DFT results

Formula & Space group & System & Functional & Result & observed \\
\hline
Al2Ge2O8Sr & P-3 & - & AFQMC on cohesion (against r²SCAN) & cohesive energy correction ΔE_coh from AFQMC 0.00 eV/atom & - \\
TmCoGa3 & Pnma & - & DFT-r2SCAN & incompressibility 101 GPa & - \\
CdGeO3 ilmenite & R-3 & - & DFT-r2SCAN & net spin moment 0.00 μB per atom & - \\
BrSbSe & Pnma & - & r²SCAN+rVV10 & mass per unit volume 5.37 g/cm³; formation energy with respect to competing phases -38 meV/atom; energy of cohesion 2.82 eV/atom & density 5.57 g/cm³ (298 K, X-ray) \\
FeO4Sb & Cmmm & - & DFT-HSE06 & calculated minimum direct band gap 3.28 eV; mass per unit volume 6.06 g/cm³; formation energy with respect to competing phases -68 meV/atom & FeO4Sb (rutile, P42/mnm): density 6 g/cm³ (powder) \\
SnZnZr6 & Pm-3 & - & DFT-r2SCAN & incompressibility 102 GPa & - \\
BaLaMgO6Ru & R3 & - & DFT-HSE06 & calculated minimum direct band gap 2.52 eV & - \\
CeCrN2(112) & Pnma & - & DFT-r2SCAN & VBM depth below vacuum 3.15 eV & - \\
LiH & Fm-3m & - & derived from diffusion Monte Carlo on cohesion (with LDA's fixed nodes) and from the RPA on formation and cohesion (on r²SCAN's orbitals) & cohesive-energy deficit in the random-phase approximation (RPA) 0.10 eV/atom & - \\
Cu2ZnSiTe2Se2 & C2 & - & r²SCAN+rVV10 & incompressibility 66 GPa & - \\
Fe8Mn & I4/mmm & - & DFT-r2SCAN & mass per unit volume 7.79 g/cm³; formation energy with respect to competing phases 47 meV/atom; energy of cohesion 4.46 eV/atom; electronic DOS g(E_F) 0.70 per eV per atom & - \\
Sr2MnSnO6 & Fm-3m & - & the RPA on the spins' coupling (on r²SCAN+U's orbitals) & RPA energy gain of ferromagnetic over antiparallel alignment -13 meV per magnetic atom & - \\
Se4Zr3 & Cmmm & - & DFT-r2SCAN & calculated VBM–CBM gap 0.00 eV & - \\
ordered LiSn0.5Ge0.5S2(110) & I-42m & - & DFT-r2SCAN & E_surf 0.37 J m⁻² & - \\
Zr3Cr2Ga6 & Pmmn & (021) surface & DFT-PBEsol & workfunction 3.78 eV & - \\
Fe2Ga3Mn & P4/mmm & - & DFT-r2SCAN & E_f -0.13 eV/atom & - \\
Al2GaO12P3 & C2 & - & G0W0 from r²SCAN & calculated smallest vertical QP gap minus fundamental QP gap (G₀W₀ without e–h interaction) 0.12 eV & - \\
Cu3PSSe3 & Cm & - & DFT-HSE06 & calculated VBM–CBM gap 1.48 eV & - \\
AsSc5Se4 & Immm & - & DFT-r2SCAN & incompressibility 88 GPa & - \\
Ga3Rb & I-4m2 & - & DFT-r2SCAN & net spin moment 0.00 μB per atom & - \\
grossite (Al4CaO7) & - & - & diffusion Monte Carlo on cohesion (with LDA's fixed nodes) & cohesive energy E_coh from diffusion quantum Monte Carlo 6.32 eV/atom & - \\
AuLa2Rh2 & Cmmm & compare: elements & RPBE & RPBE equilibrium volume 24.35 Å3/atom; RPBE enthalpy of formation ΔH_f at 0 K -0.760 eV/atom & - \\
CaPbSe2 & P4/mmm & - & r²SCAN+rVV10 & average volume per atom 27.6 Å3/atom & - \\
Cr2O11P3(100) & Cc & - & DFT-r2SCAN & E_surf 0.36 J m⁻² & - \\